Computed values

- pre-reaction complex of the gas-phase protolysis ReF6 + N2H4 → Re(NH2NH)F5 + HF, calculated as a doublet: ωB97X-D3(BJ) (remark: spin-contaminated) Re-F distance (bond that the reaction breaks) 1.88 Å, Re-F Mayer bond order (bond that the reaction breaks) 0.95, H-N distance (bond that the reaction breaks) 1.02 Å, H-N Mayer bond order (bond that the reaction breaks) 0.94, Re-N distance (bond that the reaction forms) 2.24 Å, Re-N Mayer bond order (bond that the reaction forms) 0.68